Computed values

[TM] Nb₃Te₄ [P6₃/m], Nb-site Na (Na(Nb)), 1 in 18 (remark: doubtful: it includes the strain energy of another functional's geometry): energy of substitution = 0.87 eV
[PET-OMat-S (machine-learned potential)] MgAu5As [P4/mmm], Ni substituting for Au (10-fold site), 1 in 20: energy of substitution = 0.13 eV
[r2SCAN] Y₄Se₃O₂ [C2/m], Se-site P (P(Se)) (6-fold site), 1 in 9: energy of substitution = -0.25 eV
[r²SCAN+SOC] Hg2Ge2P3As [C2], Se substituting for P (site 2 of 2), 1 in 12 (remark: doubtful: it includes the strain energy of another functional's geometry): energy of substitution = 0.18 eV
[r2SCAN] Ta₂VN₃ [P6̄m2], N-site C (C(N)) (next to 6 Ta), 1 in 12: energy of substitution = 2.04 eV
[LAK] Hf₃Si₂ [P4/mbm], Si-site Au (Au(Si)), 1 in 12 (remark: doubtful: it includes the strain energy of another functional's geometry): energy of substitution = 1.53 eV
[PET-MAD-S 1.6 (machine-learned potential)] Mg₂Pd₃Sn₃ [P6₃/mcm], Mg-site Li (Li(Mg)), 1 in 8: energy of substitution = -0.16 eV
[mBEEF] Hf₃RhCu₂Al₃ [P31m], Rh-site Fe (Fe(Rh)), 1 in 6 (remark: doubtful: it includes the strain energy of another functional's geometry): energy of substitution = 2.12 eV
[HSE06] Al₃B₃P₄As₂ [Cm], B-site In (In(B)) (next to 1 As and 3 P), 1 in 6: energy of substitution = -0.51 eV
[WC] LaCo [R3̄m], Co-site Ni (Ni(Co)), 1 in 14 (remark: doubtful: it includes the strain energy of another functional's geometry): energy of substitution = -0.32 eV
[r²SCAN+rVV10] CdZn5SSe5 [P3m1], In substituting for Zn (site 1 of 5), 1 in 15: energy of substitution = 1.55 eV
[r2SCAN] 1T-HfTe2 [P-3m1], Mg substituting for Hf, 1 in 9 (remark: doubtful: it includes the strain energy of another functional's geometry): energy of substitution = 1.73 eV